First-principles data

cyclo[CH2CH2CH2CH2CH2CH2CH2CH2]* on Rh(211) was studied in detailed balance with unit sticking on optB88-vdW//rev-vdW-DF2 (remark: the same calculation in rev-vdW-DF2 missed its lab check on binding energies), where its log10 of the desorption rate constant in s⁻¹ (200 °C) equals 4.9, its log10 of the desorption rate constant in s⁻¹ (300 °C) equals 7.0 and its log10 of the desorption rate constant in s⁻¹ (400 °C) equals 8.3. Within detailed balance with unit sticking on optB88-vdW//rev-vdW-DF2, the Al(N(CH3)2)2(Me-amd) adsorbate on the (Al,Co)-terminated CoAl(110) slab (Me-amd: N,N'-dimethylacetamidinate) (remark: the same calculation in rev-vdW-DF2 missed its lab check on binding energies) is found to have a log10 of the desorption rate constant in s⁻¹ (200 °C) of -1.0, a log10 of the desorption rate constant in s⁻¹ (300 °C) of 3.0 and a log10 of the desorption rate constant in s⁻¹ (400 °C) of 5.8. HI adsorbed on Si-terminated TaSi2(10-12) was studied in detailed balance with unit sticking on optB88-vdW//rev-vdW-DF2 (remark: the same calculation in rev-vdW-DF2 missed its lab check on binding energies), where its log10 of the desorption rate constant in s⁻¹ (200 °C) equals 10.9, its log10 of the desorption rate constant in s⁻¹ (300 °C) equals 11.5 and its log10 of the desorption rate constant in s⁻¹ (400 °C) equals 12.0. Al(CH3)2F/Mo(321) was studied in detailed balance with unit sticking on rev-vdW-DF2 (remark: this method missed its lab check on binding energies), where its log10 of the desorption rate constant in s⁻¹ (200 °C) equals -6.4, its log10 of the desorption rate constant in s⁻¹ (300 °C) equals -2.0 and its log10 of the desorption rate constant in s⁻¹ (400 °C) equals 1.0. Within detailed balance with unit sticking on r2SCAN+rVV10//rev-vdW-DF2, HCl adsorbed on Ru/Si-terminated CsCl-type RuSi(110) (remark: the same calculation in rev-vdW-DF2 missed its lab check on binding energies) is found to have a log10 of the desorption rate constant in s⁻¹ (200 °C) of 11.1, a log10 of the desorption rate constant in s⁻¹ (300 °C) of 11.6 and a log10 of the desorption rate constant in s⁻¹ (400 °C) of 11.9. Within detailed balance with unit sticking on rev-vdW-DF2, adsorbed C2H2 on the Si-terminated (011) surface of MnP-type RhSi (axis convention b < a < c) (remark: this method missed its lab check on binding energies) is found to have a log10 of the desorption rate constant in s⁻¹ (200 °C) of -5.3, a log10 of the desorption rate constant in s⁻¹ (300 °C) of -1.3 and a log10 of the desorption rate constant in s⁻¹ (400 °C) of 1.4. Within detailed balance with unit sticking on RPBE//rev-vdW-DF2, CH2CO/Ir(211) (remark: the same calculation in rev-vdW-DF2 missed its lab check on binding energies) is found to have a log10 of the desorption rate constant in s⁻¹ (200 °C) of 1.0, a log10 of the desorption rate constant in s⁻¹ (300 °C) of 3.7 and a log10 of the desorption rate constant in s⁻¹ (400 °C) of 5.6. Within detailed balance with unit sticking on optB88-vdW//rev-vdW-DF2, CH3F/Ru(0001) (remark: the same calculation in rev-vdW-DF2 missed its lab check on binding energies) is found to have a log10 of the desorption rate constant in s⁻¹ (200 °C) of 11.5, a log10 of the desorption rate constant in s⁻¹ (300 °C) of 11.9 and a log10 of the desorption rate constant in s⁻¹ (400 °C) of 12.2. Within detailed balance with unit sticking on rev-vdW-DF2, the CH3CH2CH3 adsorbate on (021)-oriented C49 TiSi2 terminated by its Si plane (lattice constants a < c < b) (remark: this method missed its lab check on binding energies) is found to have a log10 of the desorption rate constant in s⁻¹ (200 °C) of 12.4, a log10 of the desorption rate constant in s⁻¹ (300 °C) of 12.7 and a log10 of the desorption rate constant in s⁻¹ (400 °C) of 12.9. Within detailed balance with unit sticking on RPBE//rev-vdW-DF2, WO2Cl2/W(110) (remark: the same calculation in rev-vdW-DF2 missed its lab check on binding energies; a pose with a barely broken bond is lower; some starts fell apart, so it may be short-lived) is found to have a log10 of the desorption rate constant in s⁻¹ (200 °C) of -5.9, a log10 of the desorption rate constant in s⁻¹ (300 °C) of -1.8 and a log10 of the desorption rate constant in s⁻¹ (400 °C) of 1.1. Within detailed balance with unit sticking on RPBE//rev-vdW-DF2, SiH2Cl2 adsorbed on Co/Si-terminated CoSi(100) (remark: the same calculation in rev-vdW-DF2 missed its lab check on binding energies; some starts fell apart, so it may be short-lived) is found to have a log10 of the desorption rate constant in s⁻¹ (200 °C) of 9.8, a log10 of the desorption rate constant in s⁻¹ (300 °C) of 11.0 and a log10 of the desorption rate constant in s⁻¹ (400 °C) of 11.8. BH2OCH(CH2N(CH3)2)(CH3)* on Cu(111) was studied in detailed balance with unit sticking on rev-vdW-DF2 (remark: this method missed its lab check on binding energies), where its log10 of the desorption rate constant in s⁻¹ (200 °C) equals 11.0, its log10 of the desorption rate constant in s⁻¹ (300 °C) equals 12.1 and its log10 of the desorption rate constant in s⁻¹ (400 °C) equals 12.8.